DFT results

Within r2SCAN-D4//ωB97X-D3(BJ), the gas-phase oxidative addition Rh(C2H4)Cp + NH3 → RhH(C2H4)(NH2)Cp (remark: the same calculation in ωB97M-V missed its lab check on transition metals' reaction enthalpies) is found to have a reaction enthalpy at 298 K of -32.0 kJ/mol.

Within r2SCAN-D4//ωB97X-D3(BJ), the ligand-exchange pathway from WCl6 + Al(C2H5)3 to W(C2H5)Cl5 + Al(C2H5)2Cl in the gas phase (remark: not checked against measurements) is found to have a reaction enthalpy at 298 K of -66.7 kJ/mol.

the gas-phase reaction SiMe(NMe2)3 → SiHMe(NMe2)2 + MeN=CH2 was studied in PBE0-D3(BJ) (remark: not checked against measurements), where its reaction enthalpy at 298 K equals 170.2 kJ/mol and its reaction entropy at 298 K and 1 bar equals 184 J/(mol K).

the ligand-exchange pathway from PtF6 + AlH3 to PtHF5 + AlH2F in the gas phase was studied in PBE0-D3(BJ)//ωB97X-D3(BJ) (remark: not checked against measurements; a species has a lower, rearranged form; strong spin-orbit coupling is left out), where its reaction enthalpy at 298 K equals -281.9 kJ/mol.

the gas-phase reaction WOCl4 → WOCl3 + Cl was studied in ωB97M-V//PBE0-D3(BJ), where its reaction enthalpy at 298 K equals 269.1 kJ/mol.

the gas-phase reaction Zr(iPr)(OMe)3 → ZrH(OMe)3 + propene was studied in CCSD(T)//PBE0-D3(BJ) (remark: not checked against measurements), where its reaction enthalpy at 298 K equals 99.9 kJ/mol.

Within ωB97M(2)//PBE0-D3(BJ), the gas-phase reaction P(NEtMe)3 + NH3 → P(NH2)(NEtMe)2 + HNEtMe (remark: not checked against measurements) is found to have a reaction enthalpy at 298 K of 9.6 kJ/mol.

SiH2I2 + Si2H6 → SiH3SiH2I + SiH3I (silylation, gas phase) was studied in r2SCAN-D4//ωB97X-D3(BJ) (remark: not checked against measurements), where its reaction enthalpy at 298 K equals -1.8 kJ/mol.

the gas-phase reaction ZnMe(NEtMe) → ZnHMe + MeN=CHMe was studied in PBE0-D3(BJ) (remark: not checked against measurements), where its reaction enthalpy at 298 K equals 95.9 kJ/mol and its reaction entropy at 298 K and 1 bar equals 142 J/(mol K).

Within ωB97M(2)//PBE0-D3(BJ), the gas-phase reaction PMe3 + H2O → PMe2(OH) + CH4 (remark: not checked against measurements) is found to have a reaction enthalpy at 298 K of -41.1 kJ/mol.

Within CCSD(T)//ωB97X-D3(BJ), the protolysis reaction WF6(g) + CH3CH(CH3)OH(g) → W(CH3CH(CH3)O)F5(g) + HF(g) (remark: the same calculation in ωB97M-V missed its lab check on transition metals' reaction enthalpies) is found to have a reaction enthalpy at 298 K of -37.6 kJ/mol.

the gas-phase reaction WCl6 + HF → WFCl5 + HCl was studied in r2SCAN-D4//PBE0-D3(BJ), where its reaction enthalpy at 298 K equals -31.4 kJ/mol.